{"formula": "rutile GeO2", "sg": "P42/mnm", "case": "vanadium (V, which isn't a vacancy) on Ge's site, charge 0, spin 1/2, about D2h symmetry, nucleus: Ge with 6 O at 1.88 to 1.91 Å, 3.43 Å from the atom with the most spin, mean of 4 alike", "xc": "r2SCAN on HSE06 geometries", "remark": "the isotropic part lacks core polarization", "⁷³Ge isotropic HF parameter a [MHz]": -7.70, "⁷³Ge axial hyperfine parameter b (defined by A∥ = a + 2b) [MHz]": -0.27}
{"formula": "diamond-cubic Ge", "sg": "Fd-3m", "case": "S on Ge's site next to Si on Ge's site, at the measured lattice, charge +1, spin 1/2, about Cs symmetry, nucleus: Ge with 4 Ge at 2.44 to 2.45 Å, 6.09 Å from the atom with the most spin", "xc": "PBEsol on HSE06 geometries", "remark": "the isotropic part lacks core polarization", "⁷³Ge isotropic HF parameter a [MHz]": -10.0, "⁷³Ge axial hyperfine parameter b (defined by A∥ = a + 2b) [MHz]": -0.94}